First-principles data

## GaB3N4 [P-43m]
HSE06 results
formation energy: -0.7 eV/atom

## Sr2ZnSi3 [Cm]
mBEEF results
remark: doubtful: it includes the strain energy of another functional's geometry
formation energy: -0.2 eV/atom